r2SCAN ΔSCF on r2SCAN+rVV10 geometries gives an N atom (bonded to 2 C and Zr, and to Ti of the surface; one of 3 alike) of intact adsorbed Zr(NMe2)4 on clean C54-TiSi2(001) (coverage = 0.64/nm2) (remark: not checked against measurements; the thin slab distorts; the surface is metastable, as it has a lower form; a bond of the surface opens) a N 1s XPS chemical shift vs. N bonded to 2 C and Zr in gas-phase Zr[N(CH3)2]4 (adsorbate-free surface work function added) of -0.34 eV, an initial-state part of the N 1s shift (relative to N bonded to 2 C and Zr in gaseous Zr(NMe2)4, after adding the adsorbate-free surface's work function) of 1.60 eV and a final-state (screening) part of the N 1s shift (relative to N bonded to 2 C and Zr in gaseous Zr(NMe2)4, after adding the adsorbate-free surface's work function) of -1.94 eV.
PBEsol ΔSCF on r2SCAN+rVV10 geometries predicts that an N atom (bonded to 2 C and Hf; N-C 1.44 to 1.46 Å, N-Hf 2.03 Å) of intact adsorbed HfCp(NMe2)3 on amorphous SiO2 bearing 4.1 fluorine atoms per square nanometer (coverage = 0.69/nm2) (remark: not checked against measurements; one small patch, and a learned potential made the glass; the surface is metastable, as it has a lower form) has a N 1s binding-energy shift relative to gas-phase HfCp(NMe2)3 (N bonded to 2 C and Hf), averaged over 3 atoms of this kind of 0.69 eV.
r2SCAN ΔSCF on r2SCAN+rVV10 geometries gives an N atom (in H3N2; bonded to 2 H and N, and to Al of the surface) of the adsorbed product of the step N2H4 → NHNH2* + H* (N2H4 dissociates at a bond to H) on clean Al(111) (coverage = 0.91/nm2) (remark: not checked against measurements; the product may have lower forms) an EB(N 1s) + Φ(adsorbate-free surface) − EB(N 1s, N bonded to 2 H and N in N2H4 gas) of -0.82 eV, an initial-state contribution to the N 1s core-level shift relative to N bonded to 2 H and N in gas-phase N2H4 (work function of the adsorbate-free surface added) of 2.83 eV and a N 1s binding-energy shift due to final-state screening (relative to N with bonds to 2 H and N in N2H4 vapour, after adding the adsorbate-free surface's work function) of -3.65 eV.
PBEsol ΔSCF on r2SCAN+rVV10 geometries predicts that an N atom (bonded to 2 C and Sb) of intact adsorbed Sb(NMe2)3 on clean Cu(111) (coverage = 1.14/nm2) (remark: not checked against measurements) has a core-level N 1s binding-energy shift (relative to N bonded to 2 C and Sb in gaseous Sb(NMe2)3, after adding the adsorbate-free surface's work function) of -0.89 eV.
PBEsol ΔSCF on r2SCAN+rVV10 geometries gives an N atom (bonded to 2 C and Hf, and to Si of the surface; one of 2 alike) of intact adsorbed HfCp(NMe2)3 on bare (0001) β-Si3N4 (coverage = 0.67/nm2) (remark: not checked against measurements; the surface is metastable, as it has a lower form; partly dissociated, with a bond stretched by over 18%; at best metastable, as a reacted form is lower) a N 1s binding-energy shift relative to gas-phase HfCp(NMe2)3 (N bonded to 2 C and Hf), averaged over 3 atoms of this kind of 1.83 eV.
PBEsol ΔSCF on r2SCAN geometries gives substitutional Ca on the Ga site paired with the H interstitial in wurtzite GaN (charge 0, atom: N with 3 Ga at 1.89 to 1.90 Å and 1 Ca at 2.22 Å, 2.2 Å from the defect) (remark: such values missed their lab check) a N 1s core-level shift relative to the perfect crystal of -0.85 eV.
HSE06 ΔSCF on r2SCAN geometries predicts that substitutional Hf on the Al site paired with substitutional Sc on the Al site in wurtzite AlN (charge +1, atom: N with 2 Al at 1.88 to 1.89 Å, 1 Hf at 2.01 Å and 1 Sc at 2.10 Å, 2.0 Å from the defect) (remark: such values missed their lab check) has a N 1s core-level shift relative to the perfect crystal of 0.48 eV.
r2SCAN ΔSCF on r2SCAN+rVV10 geometries gives an N atom (bonded to 2 C and Si) of intact adsorbed SiH3(NMe2) on H/Ru(0001) (1 ML, fcc hollow) (coverage = 0.99/nm2) (remark: not checked against measurements) a core-level N 1s binding-energy shift (relative to N bonded to 2 C and Si in gaseous SiH3(NMe2), after adding the adsorbate-free surface's work function) of -0.81 eV, an initial-state part of the N 1s shift (relative to N bonded to 2 C and Si in gaseous SiH3(NMe2), after adding the adsorbate-free surface's work function) of 1.97 eV and a final-state (screening) part of the N 1s shift (relative to N bonded to 2 C and Si in gaseous SiH3(NMe2), after adding the adsorbate-free surface's work function) of -2.78 eV.